Computed values

Compound  Symmetry  Case  Method  Remark  Result
CeCuOTe  P4/nmm, #129  -  r²SCAN  -  largest on-site spin moment 0.921 μ_B
IrO₆Sr₄  R3̄c, #167  -  MGGAC  -  largest on-site spin moment 0.610 μ_B
MnSe (manganese selenide)  P6₃/mmc, #194  (112̄0) face, film thickness 3.8 Å  HISS  not the ground state  largest on-site spin moment 4.396 μ_B
ordered Cs₀.₅Rb₀.₅GdSe₂  P2/m, #10  -  r²SCAN  -  largest on-site spin moment 7.024 μ_B; alloy formation enthalpy from the R3̄m parent compounds RbGdSe₂ and CsGdSe₂ 6.070 meV/atom